Calculations on a (101) thin film of Bi2Ti (about 9 Å thick) with r2SCAN meta-GGA yield a density of states within about 0.2 eV of the Fermi level of 0.701 states/eV per atom. With DFT-LDA, we obtain for the (11-20) surface of PtNi2Si4 in R-3m (5.5 Å film) (remark: doubtful) a density of states within about 0.2 eV of the Fermi level of 0.307 states/eV per atom. Calculations on a (110)-oriented cubic SnNiRh2 surface in Fm-3m (8.6 Å film) with optPBE-vdW yield a density of states within about 0.2 eV of the Fermi level of 1.236 states/eV per atom, a spin polarisation near the Fermi level of -57.60 % and a largest spin moment on one atom of 0.691 μB. Calculations on In3Te2 in R-3m with HSE06 hybrid DFT yield a density of states within about 0.2 eV of the Fermi level of 0.273 states/eV per atom. Calculations on the (101) surface of Ag3Cu7 in P4/mmm (11.2 Å film) with GGA-PBEsol yield a density of states within about 0.2 eV of the Fermi level of 0.273 states/eV per atom. With HLE17, we obtain for a (001) film of CoNi (about 8 Å thick ({10-11} on the underlying hexagonal axes)) a density of states within about 0.2 eV of the Fermi level of 0.941 states/eV per atom, a spin polarisation near the Fermi level of -74.89 % and a largest spin moment on one atom of 1.816 μB. With TASK, we obtain for a (11-20) thin film of PtKF6 (about 7 Å thick) (remark: doubtful: the average over energy may be far from the value at the Fermi level itself, and can even change the other way) a density of states within about 0.2 eV of the Fermi level of 1.712 states/eV per atom. With r²SCAN+SOC, we obtain for the (100) surface of LaYBi in I4/mmm (8.9 Å film) a density of states within about 0.2 eV of the Fermi level of 1.196 states/eV per atom. With SOGGA, we obtain for a (11-20)-oriented trigonal Cu3Ni4Co surface in P3m1 (3.7 Å film) a density of states within about 0.2 eV of the Fermi level of 1.239 states/eV per atom, a spin polarisation near the Fermi level of -67.70 % and a largest spin moment on one atom of 1.943 μB. With HSE03+SOC, we obtain for the (0001) surface of Rh2Pt in P-3m1 (13.2 Å film) a density of states within about 0.2 eV of the Fermi level of 1.177 states/eV per atom. With AM05, we obtain for Al in I4/mmm a density of states within about 0.2 eV of the Fermi level of 0.404 states/eV per atom and a mean Fermi velocity of 14.58 10⁵ m/s. With HSE03, we obtain for a (110)-oriented tetragonal Ag4Sc surface in I4/m (4.6 Å film) (remark: doubtful) a density of states within about 0.2 eV of the Fermi level of 0.461 states/eV per atom. With PBEsol+SOC, we obtain for the (001) surface of K2NiCl4 in I4/mmm (15.0 Å film) a density of states within about 0.2 eV of the Fermi level of 0.283 states/eV per atom, a largest spin moment on one atom of 0.489 μB and a largest orbital moment on one atom, in size of 0.006 μB. With GGA-PBEsol, we obtain for a (001)-oriented tetragonal Au8V surface in I4/mmm (6.0 Å film) (remark: not the ground state) a density of states within about 0.2 eV of the Fermi level of 0.827 states/eV per atom, a spin polarisation near the Fermi level of 53.37 % and a largest spin moment on one atom of 2.568 μB. Calculations on rhombohedral AlPt2Y in R-3m with GGA-PBEsol yield a density of states within about 0.2 eV of the Fermi level of 0.472 states/eV per atom, a mean Fermi velocity of 6.339 10⁵ m/s, a shear modulus (Hill average) of 43.65 GPa, a Young's modulus (Hill average) of 116.5 GPa, an elastic constant C11 of 216.9 GPa and an elastic constant C12 of 111.9 GPa. Calculations on a (10-10)-oriented hexagonal Sn3PtRh2La3 surface in P-62m (19.4 Å film) with r2SCAN meta-GGA yield a density of states within about 0.2 eV of the Fermi level of 0.552 states/eV per atom. With HSE06 hybrid DFT, we obtain for the (001) surface of TiTa2Nb6 in C2/m (10.0 Å film) a density of states within about 0.2 eV of the Fermi level of 1.034 states/eV per atom. Calculations on a (110)-oriented monoclinic Pt4Co3W2 surface in C2/m (10.3 Å film) with GGA-PBEsol yield a density of states within about 0.2 eV of the Fermi level of 1.002 states/eV per atom, a spin polarisation near the Fermi level of -33.75 % and a largest spin moment on one atom of 1.432 μB. With r2SCAN meta-GGA, we obtain for a (110)-oriented tetragonal Al2CuCo3 surface in P4mm (3.9 Å film) a density of states within about 0.2 eV of the Fermi level of 0.487 states/eV per atom and a largest spin moment on one atom of 1.798 μB. With r2SCAN meta-GGA, we obtain for a (11-20)-oriented rhombohedral MgB surface in R-3m (9.4 Å film) (remark: doubtful) a density of states within about 0.2 eV of the Fermi level of 0.325 states/eV per atom. Calculations on trigonal Pt2Sc3 in P-3m1 with WC yield a density of states within about 0.2 eV of the Fermi level of 0.542 states/eV per atom. Calculations on a (001)-oriented tetragonal SnFe8 surface in I4/mmm (7.1 Å film) with r2SCAN meta-GGA yield a density of states within about 0.2 eV of the Fermi level of 0.835 states/eV per atom, a spin polarisation near the Fermi level of -60.77 % and a largest spin moment on one atom of 3.050 μB. With HSE06 hybrid DFT, we obtain for a (100)-oriented tetragonal Zn2SnSb2 surface in I4cm (8.3 Å film) a density of states within about 0.2 eV of the Fermi level of 0.182 states/eV per atom. With GGA-PBEsol, we obtain for rhombohedral CrTiC in R3m a density of states within about 0.2 eV of the Fermi level of 0.856 states/eV per atom, a mean Fermi velocity of 2.344 10⁵ m/s, an elastic constant C11 of 343.8 GPa, an elastic constant C12 of 101.0 GPa, an elastic constant C13 of 152.0 GPa and an elastic constant C33 of 283.4 GPa. With HSE06 hybrid DFT, we obtain for a (110)-oriented tetragonal AgPd2Hf surface in P4/mmm (9.6 Å film) a density of states within about 0.2 eV of the Fermi level of 0.364 states/eV per atom. With r²SCAN+D3(BJ)-ATM, we obtain for a (100)-oriented tetragonal PdZr2H2 surface in I4/mmm (7.9 Å film) a density of states within about 0.2 eV of the Fermi level of 0.753 states/eV per atom. With DFT-LDA, we obtain for a (11-20)-oriented trigonal NbTa2HfN4 surface in P3m1 (7.5 Å film) a density of states within about 0.2 eV of the Fermi level of 0.642 states/eV per atom. Calculations on a (100) thin film of InPd2Y2 (about 8 Å thick, with Cu for the outermost Pd) with r2SCAN meta-GGA yield a density of states within about 0.2 eV of the Fermi level of 0.633 states/eV per atom. Calculations on rhombohedral Y3La2 in R-3m with vdW-DF2 yield a density of states within about 0.2 eV of the Fermi level of 1.439 states/eV per atom. With r²SCAN+SOC, we obtain for tetragonal TaHf4N4 in I4/m a density of states within about 0.2 eV of the Fermi level of 0.264 states/eV per atom. Calculations on a (100) thin film of ordered In0.25Ga0.75 (about 8 Å thick ({110} on the underlying tetragonal axes), with Pd for the outermost Ga) with HISS yield a density of states within about 0.2 eV of the Fermi level of 0.322 states/eV per atom. Calculations on rhombohedral HfScN2 in R-3m with GGA-PBEsol yield a density of states within about 0.2 eV of the Fermi level of 0.224 states/eV per atom, a mean Fermi velocity of 8.737 10⁵ m/s, a shear modulus (Hill average) of 184.8 GPa, a Young's modulus (Hill average) of 443.0 GPa, an elastic constant C11 of 490.8 GPa and an elastic constant C12 of 116.9 GPa.